Calculated properties

1. HfO<sub>8</sub>TiZr<sub>2</sub> (#121): DFT (PBE) unit cell dimension a 5.062 angstrom, c 10.51 angstrom
2. GeMgO<sub>3</sub> (#155): DFT (PBE) unit cell dimension a 5.061 angstrom, c 13.51 angstrom
3. AlNbO4 (Pbcn): DFT (r2SCAN) unit cell dimension a 4.478 angstrom, cell parameter along the b axis 11.30 angstrom, c 4.760 angstrom, volumetric mass density 5.072 g/cm^3, mean distance to the closest neighbouring atom 1.883 angstrom, shortest interatomic distance 1.876 angstrom
4. AsIn<sub>3</sub>NP (#156), O dopant on a N site, sublattice concentration 1/4: DFT (PBE) unit cell dimension a 4.118 angstrom, c 9.941 angstrom, average bond length at the dopant site (4 nearest neighbors) 2.570 angstrom, ΔV<sub>atom</sub>/V<sub>atom</sub> 3.046 %